Calculations on Si2ON2 (Cmc21) with r2SCAN yield a C44 of 144 GPa, a C55 of 63.9 GPa and a C66 of 79.4 GPa.
With r2SCAN, we obtain for monoclinic LiAlB2O5 (C2/c) a hull distance of 18 meV per atom, an energy of cohesion of 6.30 eV atom⁻¹ and a mass per unit volume of 2.23 g/cm^3. Experiment gives it a density of 2.229 g/cm³ (X-ray density, powder XRD).
Calculations on tetragonal Cs3Mn2Br2Cl5 (I4/mmm) with r2SCAN+U+rVV10 yield a manganese electric field gradient (V_zz) of -0.95 ×10²¹ V/m², a Mn quadrupolar asymmetry parameter η_Q of 0.00, a magnitude of the Mn quadrupole coupling constant of 7.54 MHz, a highest Mn NQR frequency of 2.26 MHz, a bromine electric field gradient (V_zz) of 12.8 ×10²¹ V/m² and a Br quadrupolar asymmetry parameter η_Q of 0.00.
Calculations on C16H24Cu3N2O22 (P-1) with r2SCAN+rVV10 yield a hull distance of 226 meV per atom, an energy of cohesion of 4.62 eV atom⁻¹ and a mass per unit volume of 2.18 g/cm^3.
With r2SCAN, we obtain for Cu2PS4 (I-42m) a Cu 3d projected DOS at the Fermi level (states/eV per Cu atom) of 0.94, a P 3p projected DOS at the Fermi level (states/eV per P atom) of 0.032 and a S 3p projected DOS at the Fermi level (states/eV per S atom) of 0.68.
Calculations on orthorhombic V3O5F (Pmn2_1) with HSE06 yield a calculated VBM–CBM gap of 1.37 eV.
Calculations on rhombohedral PdPt3Al4 (R3) with r2SCAN yield a C15 of -2.4 GPa.
Calculations on triclinic Sr5Ru2N7 (P-1) with r2SCAN yield a magnetic moment of 0.00 μB/atom.
Calculations on Ru2NiSi (P4/mmm) with r2SCAN yield a minimum ruthenium–nickel bond distance d_min of 2.51 Å and a minimum ruthenium–silicon bond distance d_min of 2.51 Å.
Calculations on monoclinic NaIn(AsO4)F (C2/c) with r2SCAN yield a hull distance of 0.0 meV per atom, an energy of cohesion of 4.29 eV atom⁻¹ and a mass per unit volume of 4.58 g/cm^3.
Calculations on orthorhombic ScCoAl4 (Cmcm) with r2SCAN yield a plasma frequency ω_p of 4.23 eV, a √⟨v_F²⟩ of 5.49 ×10⁵ m/s, a ρλ of 15.9 ×10⁻¹⁶ Ω m², a minimum unscreened plasma frequency of 2.69 eV, an ω_p,max of 5.15 eV and a resistivity scaling figure of merit ρλ for the best axis of 10.5 ×10⁻¹⁶ Ω m².
With r2SCAN, we obtain for rhombohedral Hf3VFe8 (R3m) a magnitude of the Hf spin magnetic moment with spin-orbit coupling of 0.49 μ_B, a magnitude of the V spin magnetic moment with spin-orbit coupling of 2.28 μ_B, a magnitude of the Fe spin magnetic moment with spin-orbit coupling of 2.46 μ_B and a total spin magnetic moment with spin-orbit coupling of 13.60 μB per formula unit.
Calculations on monoclinic PdAlTe4 (C2/m) with r2SCAN+rVV10 yield a 400–700 nm absorption cross section per volume of a sphere in water in the small-particle limit of 24 μm²/μm³ and a 700–1350 nm absorption cross section per volume of a sphere in water in the small-particle limit of 4.0 μm²/μm³.
Calculations on Rb3AcO3 (Imma) with r2SCAN+rVV10 shifted to the HSE06 gap yield a calculated optical absorption onset relative to E_g of 1.10 eV, a direct absorption onset at α = 10 μm⁻¹ of 4.04 eV, a linear absorption coefficient (direct transitions, 589 nm) of 0.00 per μm and an ideal solar cell efficiency for a 0.5 μm thick absorber with direct absorption only of 6.5 %.
With r2SCAN, we obtain for cubic SnSiF6 (Fm-3m) a number of 2p electrons per fluorine atom in filled states of 5.6 and a F 2p-band center vs. VBM (occupied states) of -3.62 eV.
Calculations on ThCr2Si2-type BaCo2As2 (I4/mmm) with r2SCAN yield a plasma frequency ω_p of 3.12 eV, a √⟨v_F²⟩ of 3.55 ×10⁵ m/s, a ρλ of 19.1 ×10⁻¹⁶ Ω m², a minimum unscreened plasma frequency of 2.58 eV, an ω_p,max of 3.36 eV and a resistivity scaling figure of merit ρλ for the best axis of 16.4 ×10⁻¹⁶ Ω m².
With r2SCAN+U+rVV10 shifted to the HSE06 gap, we obtain for monoclinic Zn2MnBr8 (C2/m) a calculated optical absorption onset relative to E_g of 0.18 eV, a direct absorption onset at α = 10 μm⁻¹ of 0.88 eV, a linear absorption coefficient (direct transitions, 589 nm) of 20 per μm and an ideal solar cell efficiency for a 0.5 μm thick absorber with direct absorption only of 15.0 %.
With r2SCAN, we obtain for tetragonal FeNi2AuN (P4/mmm) a Fe 3d projected DOS at the Fermi level (states/eV per Fe atom) of 0.76, a Ni 3d projected DOS at the Fermi level (states/eV per Ni atom) of 0.80, an Au 5d projected DOS at the Fermi level (states/eV per Au atom) of 0.15 and a N 2p projected DOS at the Fermi level (states/eV per N atom) of 0.23.
With r2SCAN + spin-orbit coupling, we obtain for hexagonal Ti2Fe3Ir (P6_3/mmc) a MAE/V of 1.43 MJ/m³, a magnetic anisotropy energy (MAE) of 0.25 meV per magnetic atom, a magnetocrystalline anisotropy field μ₀H_A of 4.8 T, a κ (magnetic hardness) of 1.80, a theoretical (BH)_max of 110 kJ/m³ and a spin magnetization of 0.74 T.
Calculations on tetragonal Y2CoIr4P3 (P-4m2) with r2SCAN yield a magnitude of the Co spin magnetic moment with spin-orbit coupling of 1.66 μ_B.
Calculations on orthorhombic Ra2UO3N (Immm) with r2SCAN yield a radium electric field gradient (V_zz) of -18.5 ×10²¹ V/m², a Ra quadrupolar asymmetry parameter η_Q of 0.75, a nitrogen electric field gradient (V_zz) of -1.22 ×10²¹ V/m², a N quadrupolar asymmetry parameter η_Q of 0.75, a magnitude of the N quadrupole coupling constant of 0.601 MHz and a highest N NQR frequency of 0.563 MHz.
With r2SCAN, we obtain for cubic Sc3SnN (Pm-3m) an elastic shear modulus of 83.1 GPa, a Young's modulus E of 201 GPa, a Poisson ratio (ν) of 0.21, a mass per unit volume of 5.06 g/cm^3, a K of 116 GPa and a universal anisotropy factor A_U of 0.00.
Calculations on monoclinic C10H14N2O6 (C2) with r2SCAN+rVV10 yield an effective mass of holes in the b direction of 5.4 mₑ.
With r2SCAN, we obtain for tetragonal Ca2AgGe2 (P4/mbm) a plasma frequency ω_p of 3.63 eV, a √⟨v_F²⟩ of 5.48 ×10⁵ m/s, a ρλ of 22.2 ×10⁻¹⁶ Ω m², a minimum unscreened plasma frequency of 2.64 eV, an ω_p,max of 4.04 eV and a resistivity scaling figure of merit ρλ for the best axis of 19.5 ×10⁻¹⁶ Ω m².